DFT results

We ran r²SCAN on In2Ga3P4As (Cm, #8) and found that its electron effective mass is 0.09 m_e.
When ZrIrAs (P-43m, #215) is calculated with GGA-PBEsol, the bulk modulus is 144 GPa.
When PbSn2ZnTe4 (P4mm, #99) is calculated with MS-B86bl (remark: doubtful: it includes the strain energy of another functional's geometry), the formation energy is -0.20 eV/atom.
When ZnZrN2 (I4_1/amd, #141) is calculated with GGA-PBEsol, the hole mass (harmonic mean over directions) is 0.556 m_e, the shear modulus (Hill average) is 83.99 GPa, the Young's modulus (Hill average) is 218.5 GPa, the elastic constant C11 is 367.2 GPa and the elastic constant C12 is 211.4 GPa.